DFT results

At the HSE06 level, the (001) surface of K4P2S6·4H2O [P21/c] (ending in 2 H over SO and S, from the bulk band edges) shows a VBM depth below vacuum of 5.5 eV.